Simulation summary

Sc2Mo3Si4 (Pnma); r²SCAN; shear modulus 110 GPa; Young's modulus 274 GPa
TlBF4 (Pnma); G0W0 from r²SCAN (with r²SCAN's spin-orbit coupling added); computed least direct gap by G0W0 with spin-orbit coupling 9.14 eV; computed excess of the least direct gap over the band gap by G0W0 with spin-orbit coupling 0.09 eV
Cu5Cr2O10(-111) (P-1); r²SCAN+U+rVV10; surface energy 0.52 J/m²
Sc16W16PN47 (P1); r²SCANh; computed band gap with spin-orbit coupling 1.50 eV; density 7.69 g/cm³; energy above competing phases 121 meV/atom
Gd3GaO (Pm-3m); r²SCAN; formation energy -1.48 eV per atom
Hf5ZrN5 (C2/m), Al at infinite dilution; r²SCAN; heat of solution of Al 1.85 eV; heat of solution of Al at saturation 2.53 eV; change of volume by one atom of Al -6.5 Å³
Zr3FeN (Cmcm); r²SCAN; computed band gap 0.00 eV
BaMg2Sb2 (P-3m1); HSE; computed least direct gap 2.12 eV; computed band gap with spin-orbit coupling 1.15 eV; density 4.40 g/cm³; energy above competing phases -111 meV/atom [experiment: density = 4.47 g/cm³ (Al2CaSi2 type, X-ray density)]